Computed values

Calculations on Al24 Cr1 Ga7 N32 in No. 8 with r2SCAN meta-GGA yield a calculated band gap E_g of 1.01 eV. With G0W0 with spin-orbit coupling, we obtain for dolomite-type CaSn(BO3)2 a calculated band gap E_g of 7.02 eV. With r2SCAN meta-GGA, we obtain for Cu2GeTe3 in Cc a calculated band gap E_g of 0.00 eV. Calculations on GeSeS in I212121 with HSE06 hybrid DFT yield a calculated band gap E_g of 2.90 eV. Calculations on Au1 Pr1 Te2 in No. 57 with r2SCAN+rVV10 (remark: 4f levels left out) yield a calculated band gap E_g of 0.75 eV. Calculations on Ca1 Nb8 O48 Pb16 Ti4 Zn3 in No. 8 with r2SCAN meta-GGA yield a calculated band gap E_g of 1.96 eV. With HSE06 hybrid DFT, we obtain for As8 Cd7 Sb8 Sn8 Zr1 in No. 1 a calculated band gap E_g of 0.00 eV. With HSEsol, we obtain for As1 In31 S16 Te32 in No. 8 a calculated band gap E_g of 1.38 eV. Calculations on Ba1 Bi1 Ca1 O6 Pr1 in No. 2 with HSE06 hybrid DFT (remark: 4f levels left out) yield a calculated band gap E_g of 3.45 eV. Calculations on Hf3 N1 Tl1 in No. 221 with r2SCAN meta-GGA yield a calculated band gap E_g of 0.00 eV. Calculations on Gd2 I2 Sn1 in No. 164 with r2SCAN+rVV10 yield a calculated band gap E_g of 0.12 eV. Calculations on Ni1 Pt7 in No. 225 with r2SCAN meta-GGA yield a calculated band gap E_g of 0.00 eV.